Q: What does r2SCAN+rVV10 give for BaCa$_2$N$_2$ [P$\bar{3}$m1, #164]?
A: The energy of formation is -0.82 eV per atom.

Q: What does DFT (r2SCAN) give for the (001) surface of Ruddlesden-Popper Ba2ZrO4 [I4/mmm]?
A: The ionization potential is 3.90 eV.

Task: estimate the hybrid DFT (HSE06) result for Ca2NdNbO6 [Pc] (remark: 4f levels left out).
Answer: computed band gap 5.26 eV

Task: estimate the r2SCAN+rVV10 result for La8GeAs5 [I-4].
Answer: density 6.65 g/cm³, energy above competing phases 19 meV/atom, cohesive energy 5.25 eV/atom and states at Fermi level 1.04 per eV per atom

Q: What does DFT (r2SCAN) give for the (10$\bar{1}$1) surface of BaAgP [P6$_3$/mmc, #194]?
A: The surface energy is 0.71 J/m².

Q: What does r2SCAN+U give for Zn$_2$V$_3$O$_8$ [P6$_3$mc, #186] (remark: the magnetic order is undecided)?
A: The largest atomic moment is 0.81 μB, the magnetisation is 0.26 T and the lead of parallel spins over the best other order is 1 meV per magnetic atom.

Task: estimate the r2SCAN+rVV10 result for AgCu2SbTe4 [I-4].
Answer: density 6.19 g/cm³, energy above competing phases 50 meV/atom, cohesive energy 3.05 eV/atom and states at Fermi level 0.29 per eV per atom

Q: What does DFT (r2SCAN) give for L12 Mn3Ge [Pm-3m]?
A: The volume is 13.8 Å³ per atom.

Task: estimate the r2SCAN+U result for Mn$_3$O$_4$ [I4$_1$/amd, #141].
Answer: shear modulus 50 GPa and Young's modulus 133 GPa

Task: estimate the DFT (PBEsol) result for the (111) surface of CrB-type TaB.
Answer: work function 4.39 eV
Experimentally, TaB (Cmcm) has a work function of 2.89 eV.

Q: What does DFT (r2SCAN) give for the (11$\bar{2}$0) surface of CaNi$_2$Zn$_3$ [P6/mmm, #191] (treated as non-magnetic)?
A: The surface energy is 1.33 J/m².

Q: What does DFT (r2SCAN) give for the (211) surface of Li$_2$MgSi [P$\bar{4}$3m, #215] (remark: may be polar)?
A: The surface energy is 0.92 J/m².